Calculated properties

ErRhSn (P-62m, No. 189)
functional: r2SCAN
CIELAB lightness L*: 74
CIELAB a*: -3
b*: 0.00
metric chroma C*ab: 3

EuYPd2 (Amm2, No. 38)
functional: r2SCAN
net magnetic moment μ: 0.00 μB/atom

Ca2AuSn (P4/mmm, No. 123)
functional: r2SCAN
theoretical band gap including spin-orbit coupling: 0.00 eV

Na2Pt3O8 (C2/m)
functional: r2SCAN
energy above hull (E_hull): 14 meV/atom
atomization energy per atom: 4.12 eV per atom
crystal density: 7.40 g/cm3
DFT+SOC formation energy: -0.918 eV per atom

FeGaTeO6 (P-31c, No. 163)
functional: HSE06
max. abs. magnetic moment per Fe atom (within atomic spheres): 4.14 μ_B

Li3Cu4FeO8 (C2/m, No. 12)
functional: HSE06
theoretical single-spin-channel band gap: 3.38 eV

Mg3Rh4In (R-3m, No. 166)
functional: r2SCAN
elastic stiffness constant C11: 242 GPa
elastic stiffness constant C12: 94.6 GPa
elastic stiffness constant C13: 82.6 GPa
elastic stiffness constant C33: 254 GPa
elastic stiffness constant C44: 63.3 GPa
elastic stiffness constant C14: -13.8 GPa

Ag2CuNiO4 (P2/m, No. 10)
functional: r2SCAN+U
nearest-neighbour bond length d(Ni–O): 1.97 angstrom
nearest-neighbour bond length d(Cu–O): 1.99 angstrom
nearest-neighbour bond length d(Ag–O): 2.06 angstrom